{"compound": "Ga2AlInP3As", "space_group": "Cm, no. 8", "method": "PET-OMat-S+D3(BJ) (machine-learned potential)", "Hill shear modulus [GPa]": 39.23, "Young's modulus (Voigt–Reuss–Hill average) [GPa]": 100.1, "energy of mixing ΔE_mix (reference states: Ga2Al2P3As and Ga2In2P3As, both in space group Cmm2) [meV atom⁻¹]": 4.890, "VRH Poisson's ratio": 0.275, "theoretical Vickers hardness (Hv, empirical model) [GPa]": 5.924, "polycrystalline longitudinal sound velocity [km/s]": 5.477}